Simulation summary

- tetragonal BaCoS<sub>2</sub>, kelvin: 600: PBEsol+DMFT at 600 K proportion of states on the magnetic ions at that gap's poorer edge 49 %
- alpha-MoCl<sub>3</sub>: PBEsol+DMFT at 600 K proportion of states on the magnetic ions at that gap's poorer edge 76 %
- monoclinic NiWO<sub>4</sub>: PBEsol+DMFT at 600 K proportion of states on the magnetic ions at that gap's poorer edge 12 %
- Ca2RuO3Cl [Pmc21], double counting: following, kelvin: 600: PBEsol+DMFT at 600 K proportion of states on the magnetic ions at that gap's poorer edge 77 %
- Cs2MnS2 [Ibam]: PBEsol+DMFT at 600 K proportion of states on the magnetic ions at that gap's poorer edge 0.0 %
- LiLa<sub>4</sub>NiO<sub>8</sub> [Cmmm], double counting: following, kelvin: 600: PBEsol+DMFT at 600 K proportion of states on the magnetic ions at that gap's poorer edge 45 %
- NiGa2O4 [Imma]: PBEsol+DMFT at 600 K proportion of states on the magnetic ions at that gap's poorer edge 0.0 %
- CdCl2-type NiCl2 [R-3m], double counting: following, kelvin: 600: PBEsol+DMFT at 600 K proportion of states on the magnetic ions at that gap's poorer edge 38 %